At the r²SCAN level, hexagonal MnN (manganese mononitride) (P-62m) shows a volume of 9.5 Å³/atom.

At the LDA (VWN) level, tetragonal Ti₂Rh₂BiAs (P-4m2) shows a hole conductivity effective mass (directional harmonic mean) of 0.591 m_0.

According to rVV10, trigonal HfSnS₂Te₂ (P3m1) has a lowest zone-center optical phonon frequency (negative if imaginary) of 22.33 cm⁻¹.

At the r²SCAN level, tetragonal TaBiO₅ (P4/n) shows a hole conductivity effective mass (directional harmonic mean) of 1.883 m_0.

At the r²SCAN level, tetragonal YScIn (P4/nmm) shows a calculated density of 5.090 g/cm³, a mean nearest-neighbour (NN) spacing of 3.121 Å, a unit-cell parameter a of 4.443 Å, a lattice constant c of 8.218 Å and an average Y-site bond length (9 nearest neighbors) of 3.409 Å.

According to GGA-PBEsol, Ni2PdZn3 (P4/mmm) (remark: doubtful: the cell is unstable against strain in DFT) has a second-order elastic constant C11 of 165.0 GPa, a second-order elastic constant C12 of 189.2 GPa, a second-order elastic constant C13 of 151.3 GPa, a second-order elastic constant C33 of 217.4 GPa and a second-order elastic constant C44 of 104.9 GPa.

At the MACE-MPA-0 (machine-learned potential) level, hexagonal Ta₄N₂PAs (P-6m2) shows a shear modulus (VRH average) of 92.59 GPa, a Hill-averaged Young's modulus of 248.9 GPa, a second-order elastic constant C11 of 348.9 GPa, a second-order elastic constant C12 of 184.8 GPa, a second-order elastic constant C13 of 245.0 GPa and a second-order elastic constant C33 of 374.2 GPa.

At the r²SCAN level, cubic LaYCuZn (F-43m) (remark: without LO-TO splitting) shows a highest Γ-point phonon frequency of 135 cm⁻¹.